[SevenNet-0 (machine-learned potential)] Ti3Si4C7 (R3m, No. 160): formation energy per atom = -0.25 eV atom⁻¹
[PET-OMat-S (machine-learned potential)] Sn2CGe (P-4m2, No. 115): B_0 = 67 GPa
[DFT-HSE06] Rh3ScB2 (P6/mmm, No. 191), [0001]–[1-100] shear strain: +4.5%: mean density of states in a window of roughly ±0.2 eV centred on E_F = 0.286 states/eV per atom, strain energy E_s = 9.965 meV atom⁻¹, stress in shear = 5.701 GPa
[DFT-PBEsol] MoZr2 (Fmmm, No. 69): mean density of states in a window of roughly ±0.4 eV centred on E_F = 1.434 states/eV per atom, isotropically averaged Drude plasma energy = 5.440 eV, orientation-averaged ρλ product = 6.521 10⁻¹⁶ Ω m²